At the r2SCAN meta-GGA level, Ta₃Ti₂C₅ in I4/mmm shows an electronic DOS in a window of about ±0.2 eV centered on the Fermi energy of 0.291 states/eV per atom.
At the GGA-PBE level, Ti₃HfCN₃ in R3m (+2% biaxial strain in the (0001) plane, other dimensions held) shows an electronic DOS in a window of about ±0.2 eV centered on the Fermi energy of 0.377 states/eV per atom, an elastic strain energy of 15.28 meV/atom and a mean biaxial stress (tension positive) of 11.60 GPa.
According to GGA-PBE, A15 Nb3Pt in Pm-3n (+1.5% biaxial strain in the (111) plane) has an electronic DOS in a window of about ±0.2 eV centered on the Fermi energy of 1.250 states/eV per atom.
At the WC level, a two-dimensional structure of niobium disulfide shows an electronic DOS in a window of about ±0.2 eV centered on the Fermi energy of 0.843 states/eV per atom.
At the SCAN level, L21 MnNi₂Ge (at 7.5 GPa) shows an electronic DOS in a window of about ±0.2 eV centered on the Fermi energy of 0.516 states/eV per atom, a mean Fermi speed of 5.188 10⁵ m/s, a near-E_F spin polarization of -18.40 % and a largest single-site spin moment (m_max) of 3.725 μB.
According to GGA-PBEsol, TiNbSiGe in Pmm2 (+2% biaxial strain in the (001) plane) has an electronic DOS in a window of about ±0.2 eV centered on the Fermi energy of 0.579 states/eV per atom, an elastic strain energy of 12.35 meV/atom and a mean biaxial stress (tension positive) of 6.131 GPa.
According to AM05, CoCu3 in Cmmm (+3% biaxial strain in the (001) plane) (remark: doubtful: the average over energy may be far from the value at the Fermi level itself, and can even change the other way) has an electronic DOS in a window of about ±0.2 eV centered on the Fermi energy of 0.717 states/eV per atom and a near-E_F spin polarization of -53.04 %.
According to DFT-LDA, ZrWMo2N4 in P2/m (at 1.5 GPa) has an electronic DOS in a window of about ±0.2 eV centered on the Fermi energy of 0.452 states/eV per atom.
According to GGA-PBEsol, ordered Zr₀.₅Ti₀.₅N in R3̄m has an electronic DOS in a window of about ±0.2 eV centered on the Fermi energy of 0.400 states/eV per atom and a mean Fermi speed of 6.636 10⁵ m/s.
At the GGA-PBE level, CrVBi2 in P-3m1 (+1.6% biaxial strain in the (0001) plane, other dimensions held) shows an electronic DOS in a window of about ±0.2 eV centered on the Fermi energy of 0.890 states/eV per atom, a near-E_F spin polarization of 62.35 % and a largest single-site spin moment (m_max) of 3.071 μB.
At the LAK level, PdNi₃ in Cmmm shows an electronic DOS in a window of about ±0.2 eV centered on the Fermi energy of 0.536 states/eV per atom, a mean Fermi speed of 4.409 10⁵ m/s, a near-E_F spin polarization of -51.15 % and a largest single-site spin moment (m_max) of 0.970 μB.
According to r2SCAN meta-GGA, TaNbRu₂Co₂ in Imm2 (-1% uniaxial strain along [010]) has an electronic DOS in a window of about ±0.2 eV centered on the Fermi energy of 1.299 states/eV per atom, an elastic strain energy of 1.239 meV/atom and a uniaxial stress σ (positive in tension) of -2.776 GPa.
At the GGA-PBEsol level, ordered Sn₀.₅Ge₂.₅Pb₂ in I4̄m2 shows an electronic DOS in a window of about ±0.2 eV centered on the Fermi energy of 0.166 states/eV per atom.
According to GGA-PBEsol, ordered In₀.₇₅Ga₀.₂₅Sb in P3m1 (+1.5% biaxial strain in the (0001) plane) (remark: doubtful) has an electronic DOS in a window of about ±0.2 eV centered on the Fermi energy of 0.037 states/eV per atom.
At the WC level, YCo₃B₂ in P6/mmm (+3% biaxial strain in the (0001) plane) shows an electronic DOS in a window of about ±0.2 eV centered on the Fermi energy of 0.571 states/eV per atom.
According to r2SCAN meta-GGA, a sheet of HfSeTe has an electronic DOS in a window of about ±0.2 eV centered on the Fermi energy of 0.147 states/eV per atom.
According to r2SCAN meta-GGA, InAuO in Cmme has an electronic DOS in a window of about ±0.2 eV centered on the Fermi energy of 0.070 states/eV per atom.
According to WC, ordered RuGe₀.₅Si₀.₅ in Pmn2₁ (on the lattice of Ni2GeSi) has an electronic DOS in a window of about ±0.2 eV centered on the Fermi energy of 0.777 states/eV per atom.
At the rev-vdW-DF2 level, Ga2AsCl in P-6m2 (on the lattice of Ga2PCl) shows an electronic DOS in a window of about ±0.2 eV centered on the Fermi energy of 0.350 states/eV per atom.
At the DFT-LDA level, bismuth in P6₃/mmc shows an electronic DOS in a window of about ±0.2 eV centered on the Fermi energy of 0.596 states/eV per atom and a mean Fermi speed of 12.46 10⁵ m/s.
At the PW91 level, copper(II) sulfide in P4₂/mmc (+1.5% uniaxial strain along [110]) shows an electronic DOS in a window of about ±0.2 eV centered on the Fermi energy of 0.390 states/eV per atom and a mean Fermi speed of 6.229 10⁵ m/s.
At the GGA-PBEsol level, LiCoO2 in P4/mmm shows an electronic DOS in a window of about ±0.2 eV centered on the Fermi energy of 0.683 states/eV per atom, a mean Fermi speed of 3.126 10⁵ m/s, a near-E_F spin polarization of -55.71 %, a largest single-site spin moment (m_max) of 1.765 μB and a total energy with respect to the R3̄m structure of 248.2 meV/atom.
According to LAK, HfCoGa5 in P4/mmm has an electronic DOS in a window of about ±0.2 eV centered on the Fermi energy of 0.328 states/eV per atom.
According to GGA-PBEsol, NbZrTiO₆ in P3m1 has an electronic DOS in a window of about ±0.2 eV centered on the Fermi energy of 0.494 states/eV per atom, a near-E_F spin polarization of 97.87 % and a largest single-site spin moment (m_max) of 0.407 μB.